First-principles data

Compound & Space group & System & Functional & Surface energy per unit area [J m⁻²] \\
\hline
Be$_2$Hf intermetallic & P6/mmm & (11$\bar{2}$0) face, slab thickness = 3.8 Å & GGA-PBEsol & 2.59 \\
lanthanum gallium silicide (LaGa$_2$Si$_2$) & P$\bar{3}$m1 & (10$\bar{1}$1) face, slab thickness = 13.0 Å & r²SCAN & 1.00 \\